{"compound": "Al(CH3)Cl(a) → AlCl(a) + CH3(a), RhAl(110), Al/Rh termination", "method": "rev-vdW-DF2", "d(Al–C) at the transition state for the bond being cleaved [Å]": 2.56, "ν_imag of the transition state (magnitude, slab frozen) [cm-1]": 57, "net Bader charge of the adsorbate at the transition state [e]": 0.75, "ZPE correction to the forward barrier [eV]": 0.00}
{"compound": "Al(CH3)3F* dissociation to Al(CH3)2F* + CH3* on RuAl(100)-Al", "method": "rev-vdW-DF2", "remark": "the saddle has no imaginary mode on a rigid slab", "d(Al–C) at the transition state for the bond being cleaved [Å]": 2.57, "net Bader charge of the adsorbate at the transition state [e]": -1.15, "ZPE correction to the forward barrier [eV]": 0.01}
{"compound": "surface reaction Al(CH3)2Cl(a) → Al(CH3)Cl(a) + CH3(a) on Al-terminated θ-CuAl2(001) with a pre-existing CH3 adlayer of density 6.8 nm⁻²", "system": "slab area 1.46 × 10⁻¹⁴ cm² per cell", "method": "rev-vdW-DF2", "remark": "the surface itself rearranges; the layer rearranges into a higher form than its reference, and a lower one may exist", "d(Al–C) at the transition state for the bond being cleaved [Å]": 2.64, "ν_imag of the transition state (magnitude, slab frozen) [cm-1]": 65, "net Bader charge of the adsorbate at the transition state [e]": -0.54, "ZPE correction to the forward barrier [eV]": 0.04}
{"compound": "the reaction Al(CH3CH(CH2)CH3)2(CH2CHCH2)* → Al(CH3CH(CH2)CH3)2* + CH2CHCH2* on Al/Ni-terminated NiAl(110)", "method": "rev-vdW-DF2", "d(Al–C) at the transition state for the bond being cleaved [Å]": 3.02, "ν_imag of the transition state (magnitude, slab frozen) [cm-1]": 18, "net Bader charge of the adsorbate at the transition state [e]": 0.09, "ZPE correction to the forward barrier [eV]": -0.01}